r2SCAN+rVV10 predicts that a wurtzite-phase GaN (0001) layer between two grounded Ti-terminated TiN (111) contacts (8 cation planes thick, rock-salt TiN strained to fit the film, abrupt single-domain model, at the interface that the polarization points away from) (remark: not checked against measurements; the electrode is strained by up to 6.6%) has an areal number density of film N to electrode Ti contacts of 11.4 per nm², a min. contact length (film N to electrode Ti) of 2.01 angstrom, an interatomic distance averaged over N(film)···Ti(electrode) contacts of 2.01 angstrom, an areal number density of film Ga to electrode Ti contacts of 34.2 per nm², a min. contact length (film Ga to electrode Ti) of 3.21 angstrom and an interatomic distance averaged over Ga(film)···Ti(electrode) contacts of 3.22 angstrom.

r2SCAN+rVV10 predicts that a wurtzite-phase Al<sub>0.67</sub>Sc<sub>0.33</sub>N (0001) layer between two grounded Ti-terminated TiN (111) contacts (8 cation planes thick, ordered alloy with zigzag chains of the rarer cation, rock-salt TiN strained to fit the film, abrupt single-domain model, with 1/3 N removed for each outermost cation at its top interface, polarized toward the top interface, at the interface that the polarization points away from) (remark: not checked against measurements; the electrode is strained by up to 5.6%) has an areal number density of film N to electrode Ti contacts of 25.3 per nm², a min. contact length (film N to electrode Ti) of 2.25 angstrom, an interatomic distance averaged over N(film)···Ti(electrode) contacts of 2.31 angstrom, an areal number density of film Al to electrode Ti contacts of 14.5 per nm², a min. contact length (film Al to electrode Ti) of 2.63 angstrom and an interatomic distance averaged over Al(film)···Ti(electrode) contacts of 2.86 angstrom.

r2SCAN+rVV10 predicts that a wurtzite-phase AlN (0001) layer between two grounded Ti-terminated TiN (111) contacts (16 cation planes thick, rock-salt TiN strained to fit the film, abrupt single-domain model, at the interface that the polarization points away from) (remark: not checked against measurements) has an areal number density of film N to electrode Ti contacts of 12.0 per nm², a min. contact length (film N to electrode Ti) of 2.04 angstrom, an interatomic distance averaged over N(film)···Ti(electrode) contacts of 2.04 angstrom, an areal number density of film Al to electrode Ti contacts of 36.0 per nm², a min. contact length (film Al to electrode Ti) of 3.17 angstrom and an interatomic distance averaged over Al(film)···Ti(electrode) contacts of 3.17 angstrom.

r2SCAN+rVV10 gives a wurtzite-structured Al<sub>0.67</sub>Sc<sub>0.33</sub>N(0001) thin film with titanium-terminated TiB<sub>2</sub>(0001) top and bottom electrodes shorted together (8 cation planes thick, ordered alloy with zigzag chains of the rarer cation, AlB2-type TiB2 strained to fit the film, abrupt single-domain model, at the interface that the polarization points away from) (remark: not checked against measurements; the electrode is strained by up to 6.8%) an areal number density of film N to electrode Ti contacts of 25.3 per nm², a min. contact length (film N to electrode Ti) of 2.15 angstrom, an interatomic distance averaged over N(film)···Ti(electrode) contacts of 2.28 angstrom, an areal number density of film Al to electrode Ti contacts of 14.5 per nm², a min. contact length (film Al to electrode Ti) of 2.62 angstrom and an interatomic distance averaged over Al(film)···Ti(electrode) contacts of 2.85 angstrom.

r2SCAN+rVV10 predicts that a wurtzite-phase GaN (0001) layer between two grounded C-terminated TiC (111) contacts (8 cation planes thick, rock-salt TiC strained to fit the film, single domain, at the interface that the polarization points toward) (remark: not checked against measurements; an interface reacted; the film reconstructed here) has an areal number density of film N to electrode Ti contacts of 34.2 per nm², a min. contact length (film N to electrode Ti) of 2.19 angstrom and an interatomic distance averaged over N(film)···Ti(electrode) contacts of 2.26 angstrom.

r2SCAN+rVV10 gives a shorted capacitor of wurtzite Ga0.67Sc0.33N (0001) between N-ended TiN(111) electrodes (8 cation planes thick, ordered alloy with zigzag chains of the rarer cation, rock-salt TiN strained to fit the film, abrupt single-domain model, at the interface that the polarization points away from) (remark: not checked against measurements) an areal number density of film N to electrode Ti contacts of 3.5 per nm², a min. contact length (film N to electrode Ti) of 2.68 angstrom, an interatomic distance averaged over N(film)···Ti(electrode) contacts of 2.68 angstrom, an areal number density of film Sc to electrode Ti contacts of 10.6 per nm², a min. contact length (film Sc to electrode Ti) of 3.35 angstrom and an interatomic distance averaged over Sc(film)···Ti(electrode) contacts of 3.48 angstrom.